DFT results

Calculations on Nd$_{2}$Ir$_{2}$O$_{7}$ (Fd$\bar{3}$m) with DFT-r2SCAN yield a net moment without 4f moments of 0.00 μB per formula unit.